Calculated properties

crystal; symmetry; case; functional; result
BaFeRhP₂; No. 119; uniaxially strained by +1% along [001]; EV93; density of states within about 0.2 eV of the Fermi level 0.371 states/eV per atom
PdNi₂AgCu₂; No. 65; -; hybrid DFT (HSE06); "density of states within about 0.2 eV of the Fermi level 0.257 states/eV per atom; spin polarisation near the Fermi level -7.41 %; largest spin moment on one atom 0.973 μB"